rev-vdW-DF2 predicts that Pd_Sc in Al3Sc(111) (Al/Sc-terminated, site depth 0.2 Å) has a vertical position of Pd above the clean surface's outermost atoms of -0.55 angstrom, an off-site displacement of Pd of 0.52 angstrom, a closest palladium–aluminum contact distance of 2.52 angstrom, a Pd Bader charge of -1.89 e and a maximum host-atom displacement Δr_max of 0.13 angstrom.